Calculated properties

Y2Pt4PbGa in P-3m1 | PET-OMat-S (machine-learned potential) | elastic constant C44 42.95 GPa | Poisson's ratio (Hill average) 0.369 | longitudinal speed of sound in a polycrystal 3.513 km/s | transverse speed of sound in a polycrystal 1.603 km/s | elastic Debye temperature 196.8 K
MgMnTeO6 in P312 | PET-OMat-S (machine-learned potential) (remark: not the ground state) | elastic constant C44 45.20 GPa | Poisson's ratio (Hill average) 0.268 | longitudinal speed of sound in a polycrystal 6.375 km/s | transverse speed of sound in a polycrystal 3.591 km/s | elastic Debye temperature 530.9 K